Simulation summary

tetragonal HfGeO4 (hafnium germanate) [P4/nbm], yttrium-on-hafnium substitution, 1/8 substitution by DFT-PBEsol -> net spin moment of the cell 0.989 μB, largest spin moment on one atom 0.036 μB
CsSr2Nb3O10 [P4/mmm], neutral Sr vacancy, 32-atom cell by TASK -> net spin moment of the cell 1.977 μB, largest spin moment on one atom 0.315 μB
trigonal TlSnGaF6 [P3], antimony-on-tin substitution, 1/6 substitution by r2SCAN+rVV10 -> net spin moment of the cell 1 μB, largest spin moment on one atom 0.233 μB
trigonal InGa6AlN8 [P3m1], neutral nitrogen self-interstitial, 48-atom supercell by r2SCAN+D3(BJ)-ATM -> net spin moment of the cell 1 μB, largest spin moment on one atom 0.317 μB
RbInBiH [R3m], neutral Bi vacancy, 32-atom cell by r2SCAN+D3(BJ) (remark: doubtful: the moment doesn't fit the electron count, so bands are partly filled on this k-mesh) -> net spin moment of the cell 0.555 μB, largest spin moment on one atom 0.019 μB
moissanite-6H (silicon carbide), cadmium-on-silicon substitution (site 3 of 3), 1/24 substitution by DFT (LDA) (remark: doubtful: the moment doesn't fit the electron count, so bands are partly filled on this k-mesh) -> net spin moment of the cell 0.624 μB, largest spin moment on one atom 0.073 μB
Na2LiRhCl6 [R3], neutral Rh interstitial, 30-atom cell by DFT-PBEsol -> net spin moment of the cell 1 μB, largest spin moment on one atom 1.086 μB
monoclinic Zn8S3Se2Te3 [Pm], antimony-on-selenium substitution (site 2 of 2), 1/4 substitution by DFT-r2SCAN (remark: doubtful) -> net spin moment of the cell 0.333 μB, largest spin moment on one atom 0.089 μB
cubic ScRhZn4 [F-43m], tungsten-on-scandium substitution, 1/4 substitution by DFT-PBEsol -> net spin moment of the cell 2.925 μB, largest spin moment on one atom 1.397 μB
rutile titania, bromine-on-oxygen substitution, x_Br = 6.25% by DFT-PBEsol (remark: doubtful: the moment doesn't fit the electron count, so bands are partly filled on this k-mesh) -> net spin moment of the cell 0.863 μB, largest spin moment on one atom 0.132 μB
orthorhombic Cs2Pd2CoS4 [Fmmm], neutral oxygen at an interstitial site, 36-atom supercell by DFT-r2SCAN -> net spin moment of the cell 4 μB, largest spin moment on one atom 1.096 μB
trigonal Ba3Rh2BiO9 [P-3m1], neutral vacant rhodium site, 30-atom supercell by DFT (LDA) (remark: doubtful: the moment doesn't fit the electron count, so bands are partly filled on this k-mesh) -> net spin moment of the cell 6.502 μB, largest spin moment on one atom 1.274 μB
monoclinic Mn2VPO7 [Cm], iron-on-manganese substitution, 1/8 substitution by DFT-PBEsol (remark: doubtful: the cell isn't fully relaxed) -> net spin moment of the cell 39 μB, largest spin moment on one atom 3.999 μB
rhombohedral potassium niobium oxide [R3m], cadmium-on-niobium substitution, 1/7 substitution by AK13 -> net spin moment of the cell 3.003 μB, largest spin moment on one atom 0.451 μB
trigonal K2NaRhH6 [P-3m1], neutral vacant potassium site, 30-atom supercell by DFT-r2SCAN -> net spin moment of the cell 1 μB, largest spin moment on one atom 0.124 μB
FrCoF3 [P63/mmc], neutral Co vacancy, 30-atom cell by r2SCAN+rVV10 -> net spin moment of the cell 17 μB, largest spin moment on one atom 2.908 μB
tetragonal Fe7PtNi6 [P4/mmm], cobalt-on-nickel substitution (site 2 of 3), x_Co = 8.33% by DFT-PBEsol (remark: doubtful: differences from other cells or methods may come from unequal k-meshes, smearings or other settings) -> net spin moment of the cell 45.83 μB, largest spin moment on one atom 2.683 μB
orthorhombic CsPbI3 (caesium lead iodide) [Cmcm], neutral vacant lead site, 30-atom supercell by DFT-PBEsol (remark: doubtful: the moment doesn't fit the electron count, so bands are partly filled on this k-mesh) -> net spin moment of the cell 1.407 μB, largest spin moment on one atom 0.171 μB
tetragonal silicon disulfide, bismuth-on-silicon substitution, 1/16 substitution by r2SCAN+D4 -> net spin moment of the cell 1 μB, largest spin moment on one atom 0.137 μB
elpasolite-type K2LiFeF6 [Fm-3m], neutral Fe vacancy, 40-atom cell by DFT-r2SCAN -> net spin moment of the cell 12 μB, largest spin moment on one atom 3.362 μB
monoclinic CaV2O6 (calcium metavanadate) [C2/m], chromium-on-vanadium substitution, x_Cr = 25% by mBJ -> net spin moment of the cell 1 μB, largest spin moment on one atom 0.842 μB
MgZnS2 [Pmn21], Al substituting for Zn, 1 in 16 by DFT (LDA) (remark: doubtful) -> net spin moment of the cell 0.014 μB, largest spin moment on one atom 0.002 μB
trigonal Ca2PbI6 [P-31m], neutral vacant calcium site, 27-atom supercell by HSE06+SOC (remark: doubtful) -> net spin moment of the cell 0.000 μB
trigonal Ga3NPAs [P3m1], sulfur-on-arsenic substitution (site 1 of 2), 1/8 substitution by DFT-r2SCAN (remark: doubtful: the moment doesn't fit the electron count, so bands are partly filled on this k-mesh) -> net spin moment of the cell 0.556 μB, largest spin moment on one atom 0.035 μB